Calculated properties

Calculations on Ag3SbSe4 (Pmn21) with r²SCAN+rVV10 yield a density of 6.04 g/cm^3, an energy above the convex hull of competing phases of 46 meV per atom and a cohesive energy E_c of 3.00 eV atom⁻¹.
With r²SCAN+rVV10, we obtain for ordered Sn0.25Ge0.75Te (#160) a density of 6.10 g/cm^3, an energy above the convex hull of competing phases of 38 meV per atom and a cohesive energy E_c of 3.29 eV atom⁻¹.